First-principles data

Formula & System & Theory & Remark & net Mo GPC at 300 °C [atoms/nm²] \\
\hline
thermal ALD of Mo on Mo(110) from Mo((CH3)3CN)2Cl2, then HI, then H2 & doses: 10 Pa for 2 s then 100 Pa for 10 s then 100 Pa for 10 s, with 5 s purges & a mean-field microkinetic model on optB88-vdW//rev-vdW-DF2 (worse than guessing on published processes) & this model missed its lab check; the model has no sink for the precursor's carbon, so any that stays limits growth; no growth of Mo, with solid C favoured; that may be false, as this functional puts deposition too far uphill; not yet steady & 0.010 \\